- rearranged form of amorphous HfO2 with F, then modified (added HF: 1.7 per nm²), recoil ejection of H2O from the surface, single trajectory, recoil energy 1.717 eV, whole H2O group kicked along the outward surface normal, 1 O–Hf bond to the surface, group's O atom 0.58 Å below the topmost atom, 1.19 nm² cell, 0 K: r2SCAN molecular dynamics (remark: may be off, as the trajectory didn't conserve energy well; a learned potential made the glass) greatest force pulling the H2O back 1.19 eV/Å, rise of the H2O at the greatest force 0.48 Å, angle of its flight from the normal (as the H2O comes clear) 12 degrees, kinetic energy of its lateral motion (as the H2O comes clear) 0.02 eV, kinetic energy of its rotation and vibration (as the H2O comes clear) 0.00 eV, kinetic energy of the slab (as the H2O comes clear) 0.19 eV